Simulation summary

When the (100) surface of Zn2SiO4 (space group I-42m) (7.1 Å film) is calculated with r2SCAN meta-GGA, the specific surface energy is 1.02 J/m2. When a (11$\bar{2}$0)-oriented surface of ordered Ba$_{0.5}$Sr$_{0.5}$Au$_{2}$ (space group P6/mmm, hexagonal) (4.8 Å film) is calculated with PBEsol+D3(BJ) (remark: doubtful: it includes the strain energy of another functional's geometry), the specific surface energy is 1.27 J/m2. When a (100)-oriented surface of Ag$_{3}$Hf (space group P4/nmm, tetragonal) (6.4 Å film) is calculated with DFT (PBEsol), the specific surface energy is 1.52 J/m2. We ran r2SCAN meta-GGA on a (110)-oriented surface of FeGaMnV (space group F$\bar{4}$3m, cubic) (4.0 Å film) (remark: doubtful) and found that its specific surface energy is 1.72 J/m2.